DFT results

Compound	Case	Method	Remark	Solution energy (taking up rutile TiO2 and giving off monoclinic HfO2) [eV per Ti]
substrate-free Hf0.5Zr0.5O2 film with a thickness of 6 cation layers, cut parallel to the (001) plane of the polar Pca21 crystal	polar axis c, Hf and Zr in alternate planes, 1×2 cell, with 2 × (OH⁻ added on the positive face and H⁺ added on the negative face), doped with 1 Ti for Hf per 53 Å² cell, dopants in the outermost cation layer at the polarization's negative face	r2SCAN+rVV10	not checked against measurements	-0.394